Computed values

According to RPBE//rev-vdW-DF2, SiCl3F* dissociation to SiCl2F* + Cl* on the CoSi(100) surface exposing both Co and Si (remark: DFT didn't follow the whole path) has an energy of the transition state relative to the gas-phase reactant of 0.83 eV.